{"compound": "clean (-111) face of HfO2 in the monoclinic phase", "system": "O atom (bonded to C; 5.3 Å above the adsorbate-free surface's top heavy atom) of intact adsorbed Mo(CO)6, areal coverage of 0.76 per square nanometer", "method": "HSE06 ΔSCF on r²SCAN+rVV10 geometries", "remark": "its lab check passed, but had no case like this", "core-level O 1s binding energy (from the vacuum level of the adsorbate-free surface, calibrated to one measured line) [eV]": 537.92, "core-level O 1s binding-energy shift (relative to the substrate's own line) [eV]": 2.44}